AM05 gives InIrZnZr [F-43m] (+1% uniaxial deformation along [110]) a near-Fermi-level density of states (DOS, window half-width ≈ 0.2 eV) of 0.216 states/eV per atom and an average Fermi velocity of 2.629 10⁵ m/s. r²SCAN+D3(BJ) gives PtS4Sn [P-3m1] a direction-averaged hole mass mh (harmonic mean) of 1.168 m_e. PBEsol+SOC predicts that MoRuTaW [P4mm] has a near-Fermi-level density of states (DOS, window half-width ≈ 0.2 eV) of 0.706 states/eV per atom and an average Fermi velocity of 3.387 10⁵ m/s. HSEsol gives AgSn2 [Fm-3m] ((111) plane strained biaxially by -0.8%) a V/N of 25 Å³ per atom. Stillinger-Weber (force field) predicts that CdHg2STe3Zn [Cm] has a speed of sound (shear waves, polycrystal) of 1.672 km/s and a Debye characteristic temperature from elastic data of 179.6 K. PET-OMat-S (machine-learned potential) predicts that N6Ru3Ta2V [P-6m2] has a V/N of 10 Å³ per atom. PBEsol predicts that Al4CuRh3 [P4/mmm] has a c33 of 266.2 GPa, a c44 of 117.1 GPa, a Voigt-Reuss-Hill Poisson ratio ν_VRH of 0.276, a polycrystalline longitudinal sound velocity of 6.475 km/s, a speed of sound (shear waves, polycrystal) of 3.603 km/s and a Debye characteristic temperature from elastic data of 507.0 K. PBEsol gives CsNbRb2Se3Te [Cm] (under uniaxial strain of +3% in the [010] direction, other dimensions fixed) a calculated smallest direct gap of 1.815 eV. AM05 gives CrHfMo3Zr [R3m] a near-Fermi-level density of states (DOS, window half-width ≈ 0.2 eV) of 0.578 states/eV per atom. HSE06 predicts that Au2HgSnTeSe3 [Cm] (remark: doubtful) has a calculated smallest direct gap of 0.229 eV. r²SCAN predicts that Al7As2Sb5 [R3m] (+2% uniaxial deformation along [11-20]) has a calculated smallest direct gap of 0.642 eV. PET-MAD-S 1.6+D3(BJ) (machine-learned potential) gives CdI2-type HfS2 (pressure: 1.5 GPa) a V/N of 21 Å³ per atom.